Simulation summary

Compound	System	Functional	Remark	⁷¹Ga C_Q [MHz]	EFG asymmetry parameter η
amorphous phase of In-Ga-Zn-O with 1:3:2 cation stoichiometry	Ga atom (bonded to 4 O; 2.80 Å from the defect) at an O vacancy (charge +2; the missing O was bonded to 1 In and 2 Ga; nearest metals Ga at 2.3 Å, In at 2.3 Å, Ga at 2.8 Å, Ga at 3.2 Å and Ga at 3.2 Å)	DFT (r2SCAN)	such values missed their lab check; a learned potential made the glass	-8.6	0.72